At the vdW-DF-cx+U level, BaSrWMoO₈ [I-4] shows a hole effective mass mh* harmonically averaged over directions of 2.619 mₑ and a ΔE_mix vs. I-4 Ba₂WMoO₈ and I-4 Sr₂WMoO₈ of 9.045 meV atom⁻¹.

At the LDA level, Li2YLuS4 [I-4m2] shows a hole effective mass mh* harmonically averaged over directions of 0.516 mₑ.

At the PBEsol level, CsAuS₃ [C2/c] (remark: doubtful) shows a hole effective mass mh* harmonically averaged over directions of 1.053 mₑ.

At the PBEsol level, Sb₂OSeS [P1] shows a hole effective mass mh* harmonically averaged over directions of 0.297 mₑ, a polycrystalline shear modulus in the Voigt-Reuss-Hill approximation of 13.26 GPa, a VRH-averaged elastic modulus E of 33.93 GPa, a νH of 0.280, an aggregate compressional wave velocity VP of 2.809 km s⁻¹ and a polycrystalline transverse sound velocity of 1.553 km s⁻¹.